Computed values

With hybrid DFT (HSE06), we obtain for UPS (P4/nmm) (remark: doubtful: it includes the strain energy of another functional's geometry) a formation energy per atom of -1.54 eV per atom.

With hybrid DFT (HSE06), we obtain for Cl_{O} (site 5 of 7) in β-BaV2P4O14 (sublattice concentration 1/28) (remark: doubtful) a theoretical largest spacing between adjacent energy levels near the Fermi level of 1.308 eV.

With DFT (PBEsol), we obtain for Mn6Fe6CoNi2 (Cm) (remark: doubtful) a density of 9.132 g/cm^3, an average nearest-neighbor distance of 2.386 Å, a lattice constant a of 4.209 Å, a unit-cell edge length b of 7.286 Å, a lattice parameter c of 10.07 Å and a cell angle beta (conventional cell) of 98.07 deg.

Calculations on Ag5Cu2 (C2/m) with EAM (force field) (remark: without LO-TO splitting) yield a highest-frequency Γ mode without LO–TO splitting of 216 cm^-1.

With DFT (r2SCAN), we obtain for the (101) surface of Ti5ZnSb2 (I4/mcm) (11.4 Å film) a DOS within ~0.2 eV of EF of 0.938 states/eV per atom.

Calculations on Ba2Mg6Ge3 (P31m) with r²SCAN-L yield a DOS within ~0.4 eV of EF of 0.370 states/eV per atom.

Calculations on LaRh2SbAs (P4/nmm) with PET-OMat-S (machine-learned potential) yield a bulk elastic modulus of 117 GPa.

Calculations on the CsAgCdTe2 (100) surface (I-4m2) (6.8 Å thick layer) with PET-OMAD-S (machine-learned potential) yield a γ_surf of 0.34 J m-2.

Calculations on MgAgLa4HgSn (Pmmm) with DFT (LDA) (remark: doubtful: the cell and its end members may not have kept one structure) yield an E_mix (ref. Mg2La4HgSn and Ag2La4HgSn, both Pmmm) of 16.68 meV atom⁻¹.

With SevenNet-0 (machine-learned potential), we obtain for RuCo2Ag (P3m1) (remark: without LO-TO splitting) a highest-frequency Γ mode without LO–TO splitting of 347 cm^-1.

Calculations on NaHCl2 (Pnnm) with DFT (PBEsol) yield a theoretical Eg of 5.54 eV.

Calculations on the RbNaCdO2 (001) surface (C2/c) (7.2 Å thick layer) with HSE12s yield a theoretical smallest direct gap of 2.701 eV.

With TM, we obtain for La3YSb4 (Cmmm) a DOS within ~0.4 eV of EF of 0.177 states/eV per atom.

Calculations on Mo4W2Si3 (C2) with DFT (r2SCAN) yield a mean nearest-neighbour (NN) distance of tungsten for a coordination number of 4 of 2.465 Å and a mean nearest-neighbour (NN) distance of molybdenum for a coordination number of 4 of 2.447 Å.

With DFT (PBEsol), we obtain for AlGa3As3Sb (Cm) an E_mix (ref. Ga4As3Sb and Al4As3Sb, both Pm) of 2.256 meV atom⁻¹.

With hybrid DFT (HSE06), we obtain for Al_{Si} (7-fold site) in Pd2AuSi4 (R-3m) (sublattice concentration 1/28) a substitution energy of -0.83 eV.